DFT results

Q: What does effective-mass theory with HSE06 parameters and dopant level give for a crystal of GaAs strained to −0.31% and doped with 1×10¹³ silicon atoms per cubic centimeter?
A: The binding energy is 26.4 meV and the rms radius is 3.72 nm.

Q: What does VASP (PBEsol) give for −0.25%-strained Si containing 3×10¹⁶ Ga atoms/cm³?
A: The binding energy is 45.0 meV and the freeze-out temperature is 130 K.